Computed values

[HSE06 ΔSCF on r2SCAN geometries] non-crystalline InGaZnO4, O atom (neighbours Ga at 1.93 Å (which has 4 O), Zn at 2.04 Å (4 O), In at 2.07 Å (5 O), In at 2.45 Å (3 O); 3.47 Å from the defect) at an O vacancy holding one H (charge -1; as H on metal; the missing O was bonded to 1 Ga and 2 Zn; nearest metals Ga at 1.8 Å, Zn at 2.1 Å, In at 2.5 Å, Zn at 3.0 Å and Zn at 3.4 Å) (remark: not checked against measurements; a learned potential made the glass; metals trap two of the electrons, and in HSE06 such forms are almost never as stable as charge +1; includes a lasting rearrangement of the glass; without the cell's charged background, about 0.2 eV higher per unit of positive charge): O 1s chemical shift in binding energy, referenced to the average of all O sites in the defect-free film = 0.93 eV